Calculated properties

r2SCAN run on La17 Mo1 O36 Sn6 in P1 finished: density = 6.03 g/cm³, energy above competing phases = 140 meV/atom, cohesive energy = 6.27 eV/atom
r2SCAN+rVV10 run on Ag2 Hg1 Sn1 Te4 in I-42m finished: net moment = 0.00 μB/atom
r2SCAN+rVV10 run on PtSe2 in R-3m, neutral Se vacancy, Se-rich finished: defect formation energy = 2.21 eV
r2SCAN+rVV10 run on (11-20)-oriented O9 P4 surface in R-3c finished: surface energy = 0.24 J/m2
r2SCAN+rVV10 run on Al2 Mg2 S1 Se4 in P-3m1 finished: density = 3.71 g/cm³, energy above competing phases = 30 meV/atom, cohesive energy = 4.02 eV/atom
HSE06 run on O5 Si1 W1 in C2/c finished: computed band gap = 3.86 eV
r2SCAN run on L12 CrPd3 finished: density = 10.46 g/cm³, energy above competing phases = -22 meV/atom, cohesive energy = 4.11 eV/atom, states at Fermi level = 1.35 per eV per atom
PBEsol run on Al3 Fe8 in R-3m finished: largest atomic moment = 2.33 μB, magnetisation = 0.00 T, size of the spin polarisation at Fermi level = 0.00 %, lead of parallel spins over the best other order = -4 meV per magnetic atom
r2SCAN run on Sr2F5 in Ibam, (121) surface finished: surface energy = 0.52 J/m2
r2SCAN run on Cs2Bi4Se7 in P21/m, neutral Se vacancy finished: change of the net moment by a vacancy = 0.00 μB
PBEsol run on C3 O2 Zr6 in C2/m finished: volume = 13.4 Å³/atom
r2SCAN run on Ag7 Li1 in P4/mmm finished: energy of formation = -0.05 eV/atom